hydroxylated m-HfO₂(1̄11) with 2.3 terminal and 2.3 bridging OH per nm², reaction O-H* + ZrBr4 → O-ZrBr3* + HBr (first ligand exchange), 1.31 nm² cell | transition-state theory on RPBE//r²SCAN+rVV10 (remark: r2SCAN+rVV10 missed its lab check on barriers; a barrierless path may exist; a higher saddle may lie on the way; a lower path may exist; other bonds change too) | log10(k/s⁻¹) from the adsorbed state at 100 °C: 6.3 | log10(k/s⁻¹) from the adsorbed state at 200 °C: 7.9 | log10(k/s⁻¹) from the adsorbed state at 300 °C: 8.9 | log10(k/s⁻¹) from the adsorbed state at 400 °C: 9.6
hydroxylated monoclinic ZrO2(-111), with 2.3 terminal OH, 2.3 bridging OH and 2.3 H2O per nm², surface O atom (bonded to Zr, and to Si of the adsorbate; accepting an H bond from O; 0.3 Å below the adsorbate-free surface's top heavy atom) beside the adsorbed product of the step O-H* + SiH3(NiPr2) → O-SiH3* + HNiPr2, coverage 0.75 per nm² | HSE06 ΔSCF on r²SCAN+rVV10 geometries (remark: its lab check passed, but had no case like this; the product may have lower forms) | EB(O 1s) (adsorbate-free surface E_vac = 0, calibrated to one experimental line): 535.49 eV | ΔBE(O 1s) vs. the substrate peak: 0.99 eV